First-principles data

ruthenium monoaluminide [Pm3̄m, No. 221], Mo dissolved, rich limits set by the pure elements or spontaneous vacancies, ignoring other compounds by PBEsol on r2SCAN geometries (remark: the same calculation in r2SCAN missed its lab check; this route is in doubt) -> equilibrium activation energy Q for diffusion via Ru vacancies in the Ru-rich limit, measured from its lowest-energy site 5.87 eV, equilibrium activation energy Q for diffusion via Al vacancies in the Ru-rich limit, measured from its lowest-energy site 6.58 eV, equilibrium activation energy Q for diffusion via Ru vacancies in the Al-rich limit, measured from its lowest-energy site 2.78 eV, equilibrium activation energy Q for diffusion via Al vacancies in the Al-rich limit, measured from its lowest-energy site 8.49 eV
RuTi [Pm3̄m, No. 221], W dissolved, rich limits set by the pure elements or spontaneous vacancies, ignoring other compounds by r²SCAN (remark: this method missed its lab check; this route is in doubt) -> equilibrium activation energy Q for diffusion via Ru vacancies in the Ru-rich limit, measured from its lowest-energy site 8.53 eV, equilibrium activation energy Q for diffusion via Ru vacancies in the Ti-rich limit, measured from its lowest-energy site 5.50 eV